At the PBEsol on HSE06 geometries level, the (Ta(Hf)–H(i)) defect complex in polar orthorhombic HfO2 in Pca21, No. 29 (q = -3, S = 1/2, approximately C1 symmetry) (remark: the electron may be partly the host's own) shows a net spin on all the H atoms of 0.07 electrons, a net spin on all the Hf atoms of 0.13 electrons, a net spin on all the O atoms of 0.26 electrons and a net spin on all the Ta atoms of 0.54 electrons.